DFT results

| compound | system | theory | remark | CQ(⁶⁷Zn) [MHz] | N↑ − N↓ in the atom's Voronoi cell [electrons] |
|---|---|---|---|---|---|
| zinc oxide (ZnO) | point defect Cu_Zn, charge 0, spin 1/2, about Cs symmetry, nucleus: Zn with 4 O at 1.97 to 1.98 Å, 3.22 Å from the atom with the most spin, mean of 2 alike | r2SCAN on HSE06 geometries | its structure isn't quite that of the measured centre | 2.06 | 0.004 |